We ran r2SCAN + spin-orbit coupling on Sr₃Ac₂UP₆ (space group #12) and found that its r²SCAN bandgap including SOC is 0.62 eV.